Task: estimate the GGA-PBE result for Na4RuIrO6 in C2.
Answer: average distance from Ir to its 6 nearest neighbors 2.076 angstrom and average distance from Ru to its 6 nearest neighbors 2.036 angstrom